Calculated properties

crystal; symmetry; case; theory; remark; result
In1 P1 Pt5; No. 123; Mn in dilute solid solution; r2SCAN meta-GGA; it replaces In; "dissolution enthalpy under solute-saturated conditions -0.06 eV; volume change of the host lattice -4.2 Å³ per solute atom; magnetic moment m of the solute 4.3 μ_B"
Ni20Ga3B6; Fm-3m; dilute V solute; r2SCAN meta-GGA; it replaces Ga; "dissolution enthalpy under solute-saturated conditions -0.31 eV; volume change of the host lattice -0.8 Å³ per solute atom"
Ba2 Ge1 Se2 Te2; No. 11; F_Te center, at (0.61, 0.25, 0.91), Wyckoff 2e, for the growth condition that minimizes the defect's E_f; r²SCAN+rVV10 with HSE06 band edges; -; "energy of formation for net charge +1 with the electron chemical potential at the VBM 0.76 eV; energy of formation for net charge 0 with the electron chemical potential at the VBM 1.48 eV; energy of formation for net charge -1 with the electron chemical potential at the VBM 2.24 eV"
monoclinic hafnium oxide; -; nearest-neighbor H_i–S_O pair; PBE0; a level of S_O–H_i may be missing; "pairing energy (S_O^{+2} + H_i^{+1} -> (S_O–H_i)^{+3}, energy released on pairing) -0.02 eV; pairing energy (S_O^{0} + H_i^{+1} -> (S_O–H_i)^{+1}, energy released on pairing) 0.37 eV; pairing energy (S_O^{0} + H_i^{-1} -> (S_O–H_i)^{-1}, energy released on pairing) 0.37 eV"
Ag1 Cd2 Ga1 Te4; No. 121; -; r²SCAN+rVV10; -; formation energy -0.40 eV per atom
Cu1 Nb1 O3; No. 14; Nb_Cu center; DD-RSH-CAM; -; "trap level Et − Ev (+4/+2) 2.00 eV; trap depth Ec − Et (+4/+2) 0.38 eV"
half-Heusler TiPtGe; No. 216; V_Ge center, growth conditions giving the lowest defect formation energy; r²SCAN with HSE06 band edges; further charges may be stable; defect formation energy with EF halfway between the VBM and CBM 3.14 eV
H14 Mg3 Yb4(20-21) surface; No. 189; terminated by 2 H (out of 5 H) over H, from the bulk band edges; r2SCAN meta-GGA; -; IP 3.02 eV
CaC2; I4/mmm; neutral Ca vacancy, Ca-rich; r2SCAN meta-GGA; -; ΔEf 4.33 eV
3C-silicon carbide; -; C-vacancy-assisted migration of C-site N, q=+2, unpaired electrons: 1; CCSD(T) embedded in RPA+; "HSE06's own value at that k-point differs by 0.34 eV from that with the cell's usual sampling, so the defect's levels disperse or its state differs; The program warned of lost_moment; The region's orbitals weren't clearly set apart from the rest in both structures, so the two regions may not be alike; this method missed its lab check"; three-dimensional diffusion barrier 4.43 eV
Ti4GeSi7; P-1; neutral Ti vacancy, site 2i at 0.0 0.29 0.45, Ti-rich; r2SCAN meta-GGA; -; ΔEf 2.78 eV
Ca2 Cl1 Fe1 O3(102) surface; No. 129; terminated by O over Fe, Ca, O and O; r²SCAN+U; -; surface formation energy 0.82 J/m^2